compound & space group & case & functional & remark & result \\
\hline
alpha-quartz SiO2 & P3221 & B on Si's site next to S on O's site, charge 0, C1 symmetry & HSE06 at r2SCAN's lattice & - & average distance between the defect B atom and 3 neighboring O atoms 1.374 angstrom \\
polar o-ZrO$_2$ with 6.25% of the cations replaced by Sc and 1.56% of the O sites left vacant as compensation & - & in-plane cell vectors of the polar phase's (111) plane scaled by -3% biaxial strain, own orientation of lowest energy, one special quasi-random Zr$_{30}$Sc$_2$O$_{63}$ cell & LDA & not checked against measurements & film energy relative to the polar orthorhombic phase (Pca2_1) film -1.3 meV per formula unit \\
neutral Cl atom interacting with a neutral Bi atom in vacuum & - & lowest-energy state found, zero impact parameter, as a function of c.m. collision energy & scalar-relativistic PBE0 & not checked against measurements; lacks spin-orbit coupling, which matters here & r$_{min}$(E = 1 eV) 1.896 angstrom; r$_{min}$(E = 3 eV) 1.821 angstrom; r$_{min}$(E = 10 eV) 1.658 angstrom; r$_{min}$(E = 30 eV) 1.437 angstrom; r$_{min}$(E = 100 eV) 1.143 angstrom \\
single Mo atom on free-standing ML 1T-SnS$_2$ with a top-bottom S vacancy pair at the shortest possible separation & - & saddle-point geometry for through-sheet diffusion & r2SCAN+rVV10 & - & E$_{def}$(sheet) 4.14 eV \\
dissociation of adsorbed CH$_3$CH(CH$_3$)NC(CH$_2$)NC(CH$_3$)CH$_3$ into adsorbed CH$_3$CH(CH$_2$)NC(CH$_2$)NC(CH$_3$)CH$_3$ and H on the Ni/Si-terminated NiSi(111) surface & - & - & r2SCAN+rVV10//rev-vdW-DF2 & the same calculation in rev-vdW-DF2 missed its lab check & activation energy (E$_a$) relative to the adsorbed reactant state 1.82 eV \\
gas-phase dissociative electron attachment e⁻ + CH2OMe → CH3OCH⁻ + H & - & parent molecule: methoxymethyl radical & B2GP-PLYP-D3(BJ)//ωB97X-D3(BJ) & not checked against measurements & thermodynamic energy threshold E$_{thr}$ at 0 K 3.77 eV \\
sixfold-coordinated site on GaF$_3$(01$\bar{1}$2) & - & reaction Ga(hfac)2* + F* → Ga vacancy + GaF(hfac)2(g) at a top Ga atom (originally bonded to 6 F), 2.01 nm² slab cell & r2SCAN+rVV10 & not checked against measurements; a state may be metastable & energy to desorb the etch product 4.65 eV \\
bare Mo(110) & - & H2 adsorbed on a full inhibitor layer of hexafluoroacetylacetone (enol) (bound by Hhfac → C5HO2F6* + ½ H2; 2.6 per nm²), 1.54 nm² cell & RPBE//r2SCAN+rVV10 & r2SCAN+rVV10 missed its lab check on layers' densities and losses & ΔE$_{ads}$ for the molecularly adsorbed state (negative = stable) 0.01 eV \\
β-Si3N4 & P63/m & C on Si's site next to a vacancy of N, charge -2, spin 1/2, on the N site with 3 Si at a mean 1.74 Å, about C1 symmetry, nucleus: N with 1 C at 1.47 Å and 2 Si at 1.74 to 1.76 Å, 1.47 Å from the atom with the most spin & PBEsol on HSE06 geometries & - & ¹⁴N isotropic hyperfine coupling constant -3.83 MHz; ¹⁴N anisotropic hyperfine constant b (A∥ = a + 2b) 2.91 MHz; ¹⁴N quadrupole coupling constant e²qQ/h -2.88 MHz; site spin magnetisation (Voronoi-cell integration) 0.065 electrons \\
w-Ga$_{0.75}$Sc$_{0.25}$N:La with La at 12.5% of cation sites & - & stress-free, Ga$_{30}$Sc$_{12}$La$_6$N$_{48}$ SQS supercell, one configuration, monodomain & LDA & not checked against measurements & piezoelectric stress constant e33 2.08 C m⁻²; piezoelectric stress constant e31 -0.64 C m⁻²; piezoelectric stress constant e15 -0.41 C m⁻²; e31,f piezoelectric coefficient of a substrate-clamped film -1.80 C m⁻² \\
gaseous GeH2(PMe3) & - & name: dihydrido(trimethylphosphine)germanium & ωB97M-V//ωB97X-D3(BJ) & not checked against measurements; the ion is at best metastable; a dipole-bound anion wouldn't show in this basis & electron affinity (adiabatic, anion in loosely held pieces) -0.13 eV \\
w-aluminum nitride & - & P$_{\mathrm{N}}$ defect, charge 0, atom: N with 4 Al at 1.90 to 1.91 Å, 4.9 Å from the defect & HSE06 ΔSCF on r2SCAN geometries & such values missed their lab check & N 1s binding energy shift with respect to the pristine bulk 0.16 eV \\
monoclinic (P21/c) ZrO2 with Sc on 6.25% of the cation sites and F on 3.12% of the anion sites & - & stress-free, one quasi-random Zr30Sc2O62F2 cell & HSE06 on r2SCAN+rVV10 geometries & not checked against measurements & shift of the highest occupied level from its position in the polar Pca2_1 phase, using anion alignment -0.01 eV; ΔE$_C$ relative to the polar Pca21 phase (aligned at the anions) -0.25 eV \\
wurtzite GaN with Mg on 12.5% of the cation sites and Ge on 12.5% of the cation sites & - & stress-free, one quasi-random Ga36Mg6Ge6N48 cell & r2SCAN+rVV10 & - & average AIM (Bader) charge of Ga 1.66 e; average AIM (Bader) charge of Ge 2.06 e; average AIM (Bader) charge of Mg 1.70 e; average AIM (Bader) charge of N -1.72 e \\
(Zn, Ti) co-doped layered hexagonal AlN with 8.33% Zn and 8.33% Ti on the cation sites, layers held flat & - & 0 GPa, Al$_{40}$Zn$_4$Ti$_4$N$_{48}$ quasirandom supercell, single configuration & r2SCAN & not checked against measurements & total energy difference with respect to the wurtzite phase 185.1 meV per formula unit \\
the gas-phase dissociative electron attachment e⁻ + GeH2(CO) → GeH(CO) + H⁻ & - & - & CCSD(T)//ωB97X-D3(BJ) & not checked against measurements & thermodynamic energy threshold E$_{thr}$ at 0 K 2.07 eV \\